DFT results

ordered Mg0.5Cd0.5S in R-3m, no. 166, ε = -2.4% along [11-20], all other strain components zero by GLLB-SC => directionally averaged hole effective mass (harmonic mean) 0.806 m0
Li6Se2ClI in P4/mmm by DFT-PBE => directionally averaged hole effective mass (harmonic mean) 0.940 m0
InAl2P3 in Cmc2_1, no. 36 by DFT-PBE => directionally averaged hole effective mass (harmonic mean) 0.358 m0
Al3AsSb2 in P3m1, no. 156, (10-10) biaxial strain, ε∥ = -3%, ε⊥ = 0 by DFT-PBE => directionally averaged hole effective mass (harmonic mean) 0.213 m0
CdPbSSe in P3m1, no. 156 by DFT-PBE => directionally averaged hole effective mass (harmonic mean) 0.870 m0
ordered Zr0.5Ti0.5O2 in Cm, no. 8 by DFT (LDA) => directionally averaged hole effective mass (harmonic mean) 1.662 m0
CaCdSn6S8 in P-42m, no. 111 by DFT-PBE (remark: doubtful) => directionally averaged hole effective mass (harmonic mean) 0.634 m0
ordered Ba0.5Ca0.5Sb2O6 in P-31m, no. 162 by DFT-PBE (remark: doubtful) => directionally averaged hole effective mass (harmonic mean) 4.318 m0